First-principles data

TaAs2 [I4/mmm, no. 139] / r2SCAN / DOS within ~0.2 eV of EF 0.427 states/eV per atom / mean magnitude of the group velocity on the Fermi surface 9.304 10⁵ m/s / Hill-averaged shear modulus GH 86.74 GPa / Hill Young's modulus EH 218.8 GPa / elastic modulus C11 268.8 GPa / elastic modulus C12 111.5 GPa